Calculated properties

## W₅MoN₆ (P3m1), biaxial ε∥ = -1%, (0001) plane
r²SCAN results
density of electronic states g(E) within roughly 0.4 eV on either side of the Fermi level: 0.634 states/eV per atom
strain energy per atom: 3.395 meV/atom
⟨σ∥⟩ (tension positive): -4.773 GPa

## Sr₃Fe₂CuO₈ (Pmmm)
r2SCAN-L results
density of electronic states g(E) within roughly 0.4 eV on either side of the Fermi level: 0.249 states/eV per atom
spin polarisation near the Fermi level: -34.82 %
largest on-site spin moment: 3.015 Bohr magnetons

## CrNi3As2 (Ibam), on the lattice of CrPd3As2
r2SCAN+rVV10 results
density of electronic states g(E) within roughly 0.4 eV on either side of the Fermi level: 0.790 states/eV per atom
spin polarisation near the Fermi level: 2.81 %
largest on-site spin moment: 3.526 Bohr magnetons

## Hf₃PtTe₈ (P3̄m1)
rev-vdW-DF2 results
density of electronic states g(E) within roughly 0.4 eV on either side of the Fermi level: 0.299 states/eV per atom

## Ru4CoIr7 (C2), -3.6% uniaxial strain along [010]
OFR2 results
density of electronic states g(E) within roughly 0.4 eV on either side of the Fermi level: 0.982 states/eV per atom

## Ni5B2 (Cmmm), no spin
HSE results
density of electronic states g(E) within roughly 0.4 eV on either side of the Fermi level: 0.537 states/eV per atom
total energy relative to the FM-initialised calculation: 166.0 meV per Ni atom

## YNiSe₃ (Pnma)
GGA-PBEsol results
density of electronic states g(E) within roughly 0.4 eV on either side of the Fermi level: 0.397 states/eV per atom

## Sr₂NiO₃I (P4/nmm)
HSE results
density of electronic states g(E) within roughly 0.4 eV on either side of the Fermi level: 0.194 states/eV per atom
spin polarisation near the Fermi level: 52.69 %
largest on-site spin moment: 1.141 Bohr magnetons

## Sc₆Ru₄FeCo (P4/mmm), [100] axis strained uniaxially by +2%
optB88-vdW results
density of electronic states g(E) within roughly 0.4 eV on either side of the Fermi level: 0.852 states/eV per atom
spin polarisation near the Fermi level: -22.71 %
largest on-site spin moment: 1.542 Bohr magnetons

## NbCo2 (P63/mmc), -0.8% biaxial strain in the (0001) plane
HSE results
density of electronic states g(E) within roughly 0.4 eV on either side of the Fermi level: 0.483 states/eV per atom
spin polarisation near the Fermi level: -7.71 %
largest on-site spin moment: 2.031 Bohr magnetons

## ScMn₂Ga₅ (I4/mmm), FM state
TM results
density of electronic states g(E) within roughly 0.4 eV on either side of the Fermi level: 0.397 states/eV per atom
spin polarisation near the Fermi level: -13.49 %
largest on-site spin moment: 2.331 Bohr magnetons

## Ru₂NiCuAl₂ (P4mm), P = 20 GPa
LAK results
density of electronic states g(E) within roughly 0.4 eV on either side of the Fermi level: 0.739 states/eV per atom

## Pt₁₀AlGaAs₂ (I4/mmm), fixed Ni₁₀AlGaAs₂ cell
HSE results
density of electronic states g(E) within roughly 0.4 eV on either side of the Fermi level: 0.087 states/eV per atom

## Cu4Al (P213), +2% biaxial strain in the (110) plane, other dimensions held
GGA-PBEsol results
remark: doubtful
density of electronic states g(E) within roughly 0.4 eV on either side of the Fermi level: 0.312 states/eV per atom

## PdMoO₄ (P2/c)
MS2 results
density of electronic states g(E) within roughly 0.4 eV on either side of the Fermi level: 0.401 states/eV per atom

## ScMnGe (Pnma)
AM05 results
remark: not the ground state
density of electronic states g(E) within roughly 0.4 eV on either side of the Fermi level: 0.927 states/eV per atom
spin polarisation near the Fermi level: -21.41 %
largest on-site spin moment: 2.206 Bohr magnetons
ΔE (vs. P6̄2m phase): 31.80 meV/atom

## Ti₂V₂SSe₇ (P3m1)
SOGGA results
density of electronic states g(E) within roughly 0.4 eV on either side of the Fermi level: 0.486 states/eV per atom
spin polarisation near the Fermi level: -15.26 %
largest on-site spin moment: 0.906 Bohr magnetons

## Au9ZnGa2 (P4/mmm)
vdW-DF-C09 results
density of electronic states g(E) within roughly 0.4 eV on either side of the Fermi level: 0.359 states/eV per atom

## MnCuCo₄Sn₂ (P4/mmm), biaxially strained by +1.5% in the (001) plane, cell otherwise fixed
HISS results
remark: doubtful: it relaxed to a cell whose proportions differ from the given one's by over 8%
density of electronic states g(E) within roughly 0.4 eV on either side of the Fermi level: 0.286 states/eV per atom
spin polarisation near the Fermi level: -32.26 %
largest on-site spin moment: 4.329 Bohr magnetons
strain energy per atom: 6.614 meV/atom
⟨σ∥⟩ (tension positive): 1.564 GPa

## AgMnSnSe4 (Imma)
MVS results
density of electronic states g(E) within roughly 0.4 eV on either side of the Fermi level: 0.290 states/eV per atom
spin polarisation near the Fermi level: 58.51 %
largest on-site spin moment: 3.927 Bohr magnetons

## LiZrPdGa (P4̄3m)
r²SCAN results
density of electronic states g(E) within roughly 0.4 eV on either side of the Fermi level: 0.258 states/eV per atom

## Y₅O₇ (C2/m), +4.5% axial strain along [010] at fixed cross-section
HISS results
density of electronic states g(E) within roughly 0.4 eV on either side of the Fermi level: 0.131 states/eV per atom
strain energy per atom: 24.11 meV/atom
tension-positive uniaxial stress: 12.08 GPa

## In3Al3PSb5 (Pmm2)
MS-PBEl results
density of electronic states g(E) within roughly 0.4 eV on either side of the Fermi level: 0.392 states/eV per atom

## Fe₂Pt₃Pd₇ (C2/m), applied [010]–[100] shear of +5.4%
DFT-LDA results
density of electronic states g(E) within roughly 0.4 eV on either side of the Fermi level: 1.130 states/eV per atom
spin polarisation near the Fermi level: -23.06 %
largest on-site spin moment: 3.133 Bohr magnetons

## TaV₂Rh₃Ni₆ (C2/m), biaxially strained by +4.5% in the (100) plane, cell otherwise fixed
r2SCAN+SOC results
density of electronic states g(E) within roughly 0.4 eV on either side of the Fermi level: 0.985 states/eV per atom

## NpAlGa (P6/mmm), biaxial ε∥ = +1.2%, (0001) plane
TM results
remark: doubtful
density of electronic states g(E) within roughly 0.4 eV on either side of the Fermi level: 1.285 states/eV per atom
spin polarisation near the Fermi level: 16.64 %
largest on-site spin moment: 3.808 Bohr magnetons

## TaMo₃Se₆Te₂ (Cm), +2% axial strain along [100] at fixed cross-section
rVV10 results
density of electronic states g(E) within roughly 0.4 eV on either side of the Fermi level: 0.426 states/eV per atom
strain energy per atom: 1.329 meV/atom
tension-positive uniaxial stress: 0.867 GPa

## Sc₆SnGeS₄ (C2/m), [010] axis strained uniaxially by +1%
GGA-PBEsol results
density of electronic states g(E) within roughly 0.4 eV on either side of the Fermi level: 0.563 states/eV per atom
strain energy per atom: 0.287 meV/atom
tension-positive uniaxial stress: 0.686 GPa

## ScCu₇O₁₂ (Im3̄)
optPBE-vdW results
density of electronic states g(E) within roughly 0.4 eV on either side of the Fermi level: 0.415 states/eV per atom

## HfPb (Cmcm)
r²SCAN results
density of electronic states g(E) within roughly 0.4 eV on either side of the Fermi level: 0.440 states/eV per atom
highest zone-center phonon frequency of the computed cell: 154.7 cm-1

## Ti₇Fe₄Co₂ (C2/m), P = 6 GPa
GGA-PBEsol results
density of electronic states g(E) within roughly 0.4 eV on either side of the Fermi level: 1.206 states/eV per atom
spin polarisation near the Fermi level: -10.53 %
largest on-site spin moment: 0.827 Bohr magnetons

## MnH₂ (I4/mmm)
r²SCAN results
remark: not the ground state
density of electronic states g(E) within roughly 0.4 eV on either side of the Fermi level: 0.257 states/eV per atom
largest on-site spin moment: 3.695 Bohr magnetons